{"formula": "anatase-phase TiO2 in which 3 Ta and 1 Li replace Ti atoms in a cell of 16 formula units", "case": "zero-stress geometry, most favorable configuration found, SG Pmm2", "xc": "r²SCAN+rVV10", "remark": "not checked against measurements", "ECoN(Ta)": 5.8, "largest tantalum shift from the ideal position [Å]": 0.07, "mean bond distance around Li [Å]": 2.037, "shortest Li bond length [Å]": 1.952, "ECoN(Li)": 5.6, "largest lithium shift from the ideal position [Å]": 0.09}
{"formula": "m-phase Hf0.5Zr0.5O2 (P21/c) containing calcium at 3.12% and tantalum at 6.25% of all cations", "case": "zero pressure, one Zr15Hf14Ta2CaO64 SQS", "xc": "r²SCAN+rVV10", "ECN of Ta": 6.7, "mean bond length around Ta [Å]": 2.047, "ECN of Hf": 6.7, "mean bond length around Hf [Å]": 2.127, "ECN of Zr": 6.7, "mean bond length around Zr [Å]": 2.138}
{"formula": "Ca/Ta co-doped tetragonal HfO2 (P42/nmc) with 3.12% Ca and 6.25% Ta on the cation sites", "case": "zero pressure, one Hf29Ta2CaO64 SQS", "xc": "r²SCAN+rVV10", "remark": "the tetragonal cell is distorted, and is tetragonal only on average", "ECN of Ta": 5.7, "mean bond length around Ta [Å]": 1.981, "ECN of Hf": 6.8, "mean bond length around Hf [Å]": 2.138, "ECN of Ca": 7.9, "mean bond length around Ca [Å]": 2.358}